Calculated properties

| formula | symmetry | method | remark | top optical phonon [cm-1] |
|---|---|---|---|---|
| Lu3Ge2F17 | P-1, #2 | r²SCAN | without LO-TO splitting | 676 |